Calculated properties

TaWSe2Te2 (P-6m2) was studied in r²SCAN, where its density of states within about 0.2 eV of the Fermi energy equals 0.640 states/eV per atom.
Within PET-OMAD-S (machine-learned potential), Cu₃Sc₃SiSe₈ (P4̄, No. 81) (remark: without LO-TO splitting) is found to have a highest-frequency Γ mode without LO–TO splitting of 404 1/cm.